Simulation summary

HISS predicts that the (010) face of CdSiPAs [#9] (12.2 Å thin film) has an electron affinity χ of 4.1 eV. PBEsol gives the (100) surface of Tl2ZnSiTe4 [I-42m] (4.2 Å film) an electron affinity χ of 4.4 eV. HSE06 predicts that the (100) surface of KLiCrO4 [I-4] (11.0 Å film) has an electron affinity χ of 2.4 eV. HSE06 gives the (11-20) surface of RbRuF6 [R-3m] (11.7 Å film) an electron affinity χ of 6.2 eV. TM predicts that the (101) surface of scheelite-type LuVO4 [I41/a] (13.5 Å film) has an electron affinity χ of 3.5 eV. HSE06 gives a (10-10) film of Be3N2 (about 7 Å thick, with Mn for the outermost Be) (remark: doubtful: the result may owe much to the strain of another method's geometry) an electron affinity χ of 2.3 eV. HSE06 gives the (100) face of CeS2 [#129] (16.0 Å thin film) (remark: doubtful: this k-mesh is coarse for a metal) an electron affinity χ of 6.1 eV. HSE06 predicts that the (11-20) face of MgSnF6 [#148] (13.3 Å thin film) has an electron affinity χ of 4.0 eV. HSE12 gives the (110) face of Ba4SbBr5 [#12] (4.7 Å thin film) an electron affinity χ of 2.5 eV. optB86b-vdW predicts that an ultrathin sheet of CaPb2O2Cl2 [#12] (2-layer-thick film) has an electron affinity χ of 3.4 eV. HISS+SOC gives the (010) face of LaYSc2O6 [#31] (11.5 Å thin film) an electron affinity χ of 1.6 eV. r2SCAN+rVV10 predicts that the (100) face of Li2SnO3 [#36] (5.0 Å thin film) has an electron affinity χ of 3.5 eV.